Calculated properties

With LAK on r2SCAN geometries, we obtain for bulk AlAs (F-43m) in which 1.56% of the aluminum sites are occupied by tin (impurity density 3.4×10²⁰ cm⁻³) (periodic array of neutral dopants, at the undoped r2SCAN lattice, no spin-orbit coupling) (remark: not checked against measurements; its carriers are neither clearly free nor bound) a share of the conduction band edge on Sn of 3.2 % and a spin splitting of the conduction band edge (minority minus majority) of 0.002 eV.